The neutral point defect V_Au in Al7AuLa2 (space group #99) (calculated in a cell of 40 atoms) was studied in r²SCAN+SOC, where its density of states within about 0.4 eV of the Fermi level equals 0.344 states/eV per atom.

Within r2SCAN, ZrBi3Na3S8 (space group #166) is found to have a calculated band gap of 2.23 eV.

Within HSE06, the point defect Ti_Pd in delta-Al3Pd2 (1 out of 18) is found to have a density of states within about 0.4 eV of the Fermi level of 0.240 states/eV per atom.

Within LDA, WRhAl2 (space group Cmmm) is found to have a calculated band gap of 0.00 eV.